DFT results

Compound & Symmetry & Functional & Result \\
\hline
Y$_6$BaSi$_3$B$_6$O$_{24}$F$_2$ & P3m1 & r2SCAN shifted to the HSE06 gap & index of refraction at 589 nm for light polarized perpendicular to the c-axis 1.77; refractive index at 589 nm for light polarized along c 1.75 \\
CrBiO$_4$ & Cmcm & r2SCAN+U shifted to the HSE06 gap & real part of the refractive index for E ∥ a at 589 nm 2.44; index of refraction along b at a wavelength of 589 nm 2.39; refractive index at 589 nm for light polarized along c 2.19 \\